Computed values

- Ba4AcSbTe4 in I4/mmm: r²SCAN+rVV10 density 5.56 g/cm³, energy above competing phases 24 meV/atom, cohesive energy 4.52 eV/atom
- Ca2ErGa3 in Cmcm: DFT (r2SCAN) (remark: 4f moments left out) magnetic moment 0.00 μB/atom
- CsY(TeO3)2 in P21/c: DFT (r2SCAN) density 4.90 g/cm³, energy above competing phases 10 meV/atom, cohesive energy 4.66 eV/atom
- ScIrC in P213: DFT (r2SCAN) magnetic moment 0.00 μB/atom
- MgSc2S4 in Imma: a calculation of effective masses (r²SCAN on HSE06's structure, without spin-orbit coupling) mean hole mass 0.96 mₑ, density-of-states mass of the electrons 0.71 mₑ, electron mass in the lightest direction 0.43 mₑ, electron mass in the heaviest direction 1.19 mₑ, electrons' distance to the next band at their edge 0.04 eV, density-of-states mass of the holes 1.10 mₑ
- CaAlSnN3 in R3m: DD-RSH-CAM with spin-orbit coupling calculated band gap 3.35 eV
- Y2ScMg4Ir3 in P4/mbm: DFT (r2SCAN) magnetic moment 0.00 μB/atom
- TlBa2NbO6 in Fm-3m: DD-r²SCANH with spin-orbit coupling excess of the least direct gap over the band gap by DD-r2SCANH 0.30 eV